Simulation summary

PbBi2Te4, 2D slab by DFT (r2SCAN) → ionization potential 5.7 eV
InGaS2, 2D slab, in-plane εxx = εyy = +0.5% by optB86b-vdW (remark: doubtful) → conduction band minimum below the vacuum level 4.8 eV